Calculated properties

At the HISS level, tungsten tantalum arsenide (WTaAs<sub>3</sub>) (space group No. 12) shows a density of states within about 0.2 eV of the Fermi energy of 0.270 states/eV per atom.

At the BLYP level, LaFeCN (space group P4/nmm) shows a density of states within about 0.2 eV of the Fermi energy of 0.386 states/eV per atom.

According to DFT-r2SCAN, the (10-10) facet of ytterbium gold indium germanide (Yb<sub>3</sub>AuIn<sub>3</sub>Ge<sub>2</sub>) (space group No. 189) (18.9 Å slab) (remark: doubtful) has a density of states within about 0.2 eV of the Fermi energy of 2.910 states/eV per atom.

According to r²SCAN+SOC, the (001) surface of CaZn3Ge2 (space group C2/m) (13.5 Å film) has a density of states within about 0.2 eV of the Fermi energy of 0.249 states/eV per atom.

According to DFT-HSE06, the (1 0 0) facet of Rh-Co compound RhCo<sub>2</sub> (space group No. 129) (10.3 Å slab) has a density of states within about 0.2 eV of the Fermi energy of 0.360 states/eV per atom, a spin polarisation in the vicinity of the Fermi level of -32.94 % and a maximum spin magnetic moment on a single atom of 2.212 Bohr magnetons.

At the DFT-HSE06 level, the (010) surface of Mg4La2PtPd (space group Amm2) (8.5 Å film) shows a density of states within about 0.2 eV of the Fermi energy of 0.616 states/eV per atom.

At the DFT (LDA) level, a (100) surface slab of potassium silver fluoride (KAgF<sub>5</sub>) (film thickness ~13 Å, plane indexed on the ordered lattice, Br replacing the outermost F atoms) shows a density of states within about 0.2 eV of the Fermi energy of 0.410 states/eV per atom.

According to SOGGA, the (111) surface of Ta2Co6B (space group Fm-3m) (16.9 Å film) has a density of states within about 0.2 eV of the Fermi energy of 0.618 states/eV per atom, a spin polarisation in the vicinity of the Fermi level of -48.80 % and a maximum spin magnetic moment on a single atom of 0.346 Bohr magnetons.

At the optB88-vdW level, a two-dimensional structure of Cu<sub>2</sub>Sb<sub>2</sub>S<sub>5</sub> (space group No. 12) (number of layers: 1) shows a density of states within about 0.2 eV of the Fermi energy of 0.537 states/eV per atom.

At the v2-sregTM level, a (110) film of MgZr2Pt (about 12 Å thick, with In for the outermost Mg) shows a density of states within about 0.2 eV of the Fermi energy of 0.712 states/eV per atom.

At the DFT-r2SCAN level, TiTaNbMo6 (space group Fmm2) shows a density of states within about 0.2 eV of the Fermi energy of 0.652 states/eV per atom.

According to vdW-DF2, the (001) surface of Pd4Te (space group P-421c) (14.4 Å film) has a density of states within about 0.2 eV of the Fermi energy of 0.624 states/eV per atom.

According to MS0, manganese gallium selenide (Mn<sub>2</sub>Ga<sub>2</sub>Se<sub>5</sub>) (space group No. 164) (remark: not the ground state) has a density of states within about 0.2 eV of the Fermi energy of 0.066 states/eV per atom and a maximum spin magnetic moment on a single atom of 4.458 Bohr magnetons.

According to DFT-PBEsol, the (10-10) facet of Mg-Sc-Pd-Au compound Mg<sub>3</sub>Sc<sub>3</sub>Pd<sub>2</sub>Au (space group No. 189) (18.7 Å slab) has a density of states within about 0.2 eV of the Fermi energy of 0.850 states/eV per atom.

At the DFT-r2SCAN level, the (10-10) surface of ScRuSi (space group P-62m) (5.9 Å film) shows a density of states within about 0.2 eV of the Fermi energy of 0.765 states/eV per atom.

At the DFT-r2SCAN level, V<sub>4</sub>ZnC<sub>2</sub>S (space group No. 187) shows a density of states within about 0.2 eV of the Fermi energy of 0.668 states/eV per atom.

According to DFT-HSE06, the (11-20) facet of magnesium scandium sulfide (MgScS<sub>2</sub>) (space group No. 166) (5.4 Å slab) has a density of states within about 0.2 eV of the Fermi energy of 0.323 states/eV per atom.

At the DFT-r2SCAN level, the (0 0 1) facet of Y-Zr-In compound YZr<sub>5</sub>In<sub>6</sub> (space group No. 71) (6.7 Å slab) shows a density of states within about 0.2 eV of the Fermi energy of 1.192 states/eV per atom.

According to LDA (VWN), a two-dimensional structure of ordered Hf<sub>0.5</sub>Ti<sub>0.5</sub>SSe (space group No. 10) (number of layers: 1) has a density of states within about 0.2 eV of the Fermi energy of 0.146 states/eV per atom.

At the DFT-HSE06 level, the (100) surface of Ta5Mo4 (space group I4/mmm) (9.6 Å film) shows a density of states within about 0.2 eV of the Fermi energy of 0.634 states/eV per atom.

At the DFT (LDA) level, the (0 1 0) facet of rhodium silicide (Rh<sub>5</sub>Si<sub>3</sub>) (space group No. 55) (10.1 Å slab) shows a density of states within about 0.2 eV of the Fermi energy of 0.591 states/eV per atom.

According to DFT-HSE06, the (1 1 0) facet of Ca-Zn-In compound CaZnIn<sub>4</sub> (space group No. 63) (13.0 Å slab) (remark: doubtful) has a density of states within about 0.2 eV of the Fermi energy of 0.327 states/eV per atom.

At the optB88-vdW level, a (101) surface slab of iridium silicide (Ir<sub>3</sub>Si) (with a thickness of about 11 Å) shows a density of states within about 0.2 eV of the Fermi energy of 0.776 states/eV per atom.

According to r²SCAN+SOC, the (1 0 0) facet of Mg-Ag-Cu compound MgAgCu<sub>2</sub> (space group No. 139) (3.8 Å slab) has a density of states within about 0.2 eV of the Fermi energy of 0.414 states/eV per atom.

According to DFT-r2SCAN, the La-Ir-Pd-Sn compound La<sub>3</sub>IrPd<sub>2</sub>Sn<sub>3</sub> (space group No. 189) has a density of states within about 0.2 eV of the Fermi energy of 0.391 states/eV per atom.

At the rev-vdW-DF2 level, a two-dimensional structure of zirconium niobium telluride (ZrNbTe<sub>4</sub>) (space group No. 12) (2-layer slab) shows a density of states within about 0.2 eV of the Fermi energy of 0.592 states/eV per atom.

At the DFT-PBEsol level, the (1 0 1) facet of titanium niobium germanide (TiNbGe) (space group No. 129) (9.7 Å slab) shows a density of states within about 0.2 eV of the Fermi energy of 0.996 states/eV per atom.

At the WC level, Pt5Cu4 (space group I4/mmm) shows a density of states within about 0.2 eV of the Fermi energy of 0.945 states/eV per atom.

According to vdW-DF3-opt2, the (1 1 0) facet of Zr-Pd-Au compound Zr<sub>4</sub>PdAu (space group No. 123) (7.0 Å slab) has a density of states within about 0.2 eV of the Fermi energy of 1.663 states/eV per atom.

According to DFT-HSE06, a (10-10) surface slab of hafnium silicide (Hf<sub>2</sub>Si) (with a thickness of about 12 Å) has a density of states within about 0.2 eV of the Fermi energy of 0.466 states/eV per atom.

At the WC level, the GaGe<sub>2</sub>Bi (1 1 0) surface (space group No. 122) (4.2 Å slab) shows a density of states within about 0.2 eV of the Fermi energy of 0.299 states/eV per atom.

According to DFT-HSE06, the (1 1 0) facet of Nb-Ir-Ga compound NbIr<sub>5</sub>Ga<sub>4</sub> (space group No. 123) (6.2 Å slab) (remark: doubtful) has a density of states within about 0.2 eV of the Fermi energy of 0.549 states/eV per atom.